Q: What does PBE0-D3(BJ) give for gaseous AlH3?
A: The d_Al-H (central atom-ligand bond) is 1.584 Å, the IAO charge on the central Al is 0.70 e and the net Bader charge on the Al center is 2.22 e.